At the MACE-MPA-0 (machine-learned potential) level, ordered Sb$_{2}$As$_{3}$Ga$_{0.5}$Al$_{0.5}$ [P3m1, #156] (remark: without LO-TO splitting) shows a top optical phonon of 358 cm⁻¹.